Calculated properties

CuNbO₃ in P2₁/c, (100)-oriented surface, O termination above CuNbO
functional: DFT (r2SCAN)
outer atoms move out from slab middle (O): 0.07 Å

Cu₂Si in Immm, (001)-oriented surface, Cu termination above Si
functional: DFT (r2SCAN)
outer atoms move out from slab middle (Cu): -0.28 Å

Zn(BF4)2 in C2/c, (010) surface, ending in 2 F over 2 B (out of B2F4), 4 F (out of B2F4), 2 F and Zn
functional: r²SCAN+rVV10
outer atoms move out from slab middle (F): 0.05 Å

CCsNS in Pnma, (100)-oriented surface, S termination above C (out of CsC), N, Cs (out of CsC) and S
functional: r²SCAN+rVV10
outer atoms move out from slab middle (S): -0.19 Å

Cu5O2(PO4)2 in P-1, (001) surface, ending in 2 O over Cu
functional: DFT (r2SCAN)
outer atoms move out from slab middle (O): 0.06 Å

BiGaIn₂S₆ in P2₁/m, (101̄)-oriented surface, S (out of InS) termination above In (out of InS) and S
functional: r²SCAN+rVV10
outer atoms move out from slab middle (S): -0.68 Å

O₆RhSrY₂ in P2₁/c, (111̄)-oriented surface, O termination above Y₂O and O
functional: DFT (r2SCAN)
outer atoms move out from slab middle (O): -0.24 Å

monoclinic As₂Zn, (001)-oriented surface, ZnAs termination above ZnAs and 2 As
functional: DFT (r2SCAN)
outer atoms move out from slab middle (As): -0.41 Å
outer atoms move out from slab middle (Zn): -0.94 Å